DFT results

Calculations on Cl substituting for Br in CuAs7PS7Br (space group P21/c) (1 in 4) with HSE06+D3(BJ) yield a calculated largest gap near EF of 2.565 eV and a calculated energy of the lowest unoccupied state relative to the highest occupied state of 2.565 eV.
Calculations on Sb replacing Ta in TaRe3S4Te4 (space group R3m) (substituted fraction x = 1/4) with MS-PBEl yield a density of electronic states g(E) within roughly 0.4 eV on either side of the Fermi level of 0.391 states/eV per atom.
With rVV10, we obtain for Mg2MnCl6 (space group C2/m) a compression modulus of 25 GPa.
Calculations on iridium monosilicide(010) surface (space group P2_1/c) (thickness t = 15.9 Å) with BEEF-vdW (remark: doubtful: it includes the strain energy of another functional's geometry) yield a specific surface energy of 2.08 J/m2.
Calculations on a neutral Zn antisite on the As site in CsZnAs (space group P6_3/mmc) (24-atom supercell) with PBEsol (remark: doubtful: the moment doesn't fit the electron count, so bands are partly filled on this k-mesh) yield a net μ_spin per cell of 0.778 Bohr magnetons and a largest local magnetic moment (spin contribution) of 0.059 Bohr magnetons.
With r2SCAN, we obtain for Al replacing Si (next to 6 Fe, 1 Ir and 6 Si) in Fe3IrSi4 (space group R3) (substituted fraction x = 1/16) (remark: doubtful: the cells may differ in a second way, such as a distortion that only some of them made, so their differences needn't come from the stated change) a largest local magnetic moment (spin contribution) of 1.552 Bohr magnetons.
With HSEsol, we obtain for TaCoTe2 (space group P2_1/c) a density of electronic states g(E) within roughly 0.4 eV on either side of the Fermi level of 0.259 states/eV per atom.
Calculations on Pt replacing Zn in Cu2ZnGeTe4 (space group I-4) (substituted fraction x = 1/4) with MACE-MPA-0 (machine-learned potential) yield a substitutional energy of 0.69 eV.
With r2SCAN+SOC, we obtain for the (001) surface of Y2Pt6Al (space group C2/m) (12.0 Å film) a density of electronic states g(E) within roughly 0.2 eV on either side of the Fermi level of 0.441 states/eV per atom.
Calculations on MoGeSi (space group P4/mmm) with PBEsol+DMFT yield a largest local d moment surviving at long times in the paramagnet of 0.055 Bohr magnetons and a maximum equal-time d-shell moment of 1.701 Bohr magnetons.
With HSE03, we obtain for the (110) surface of Hf2Zr2NbN5 (space group I4mm) (6.7 Å film) a density of electronic states g(E) within roughly 0.2 eV on either side of the Fermi level of 0.221 states/eV per atom.
With PBEsol, we obtain for RaAg2SnSe4(001) surface (space group I222) (thickness t = 8.5 Å) an ionisation energy of 5.05 eV.
Calculations on the (100) surface of TaRh2 (space group Cmmm) (3.9 Å film) with LDA (remark: doubtful: it includes the strain energy of another functional's geometry) yield a specific surface energy of 3.16 J/m2.
With r2SCAN, we obtain for Nb2TiC3(010) surface (space group C2/m) (thickness t = 4.7 Å) a density of electronic states g(E) within roughly 0.2 eV on either side of the Fermi level of 0.449 states/eV per atom.
With r2SCAN, we obtain for Cd replacing Mg in MgIn2 (space group C2/c) (substituted fraction x = 1/8) a density of electronic states g(E) within roughly 0.4 eV on either side of the Fermi level of 0.376 states/eV per atom.
With MACE-MPA-0 (machine-learned potential), we obtain for MgYAu4Zn2 (space group R-3m) a lowest zone-centre optic mode frequency (negative when imaginary) of 47.46 1/cm.